DFT results

Co substituting for Cu at the (112)[1-10] symmetric tilt grain boundary in θ-CuAl2 (1.21 solute atoms per nm²) was studied in RPBE (remark: not checked against measurements; may include another fault beside the boundary; a lower structure may exist), where its segregation energy from the same sort of site in bulk CuAl2 (negative if bound) (most stable site) equals -0.50 eV.